crystal  space group  case  theory  result
orthorhombic bismuth aluminum oxide (Bi2Al4O9)  Pbam, #55  -  DD-PBE0  calculated widest DOS gap near the Fermi level EF 4.962 eV; calculated HOMO-LUMO energy gap ΔEHL 4.962 eV
orthorhombic thallium copper hafnium sulfide (TlCuHfS3)  Cmcm, #63  (1 1 0) face, 7.1 Å film  HSE  calculated min. direct gap 2.389 eV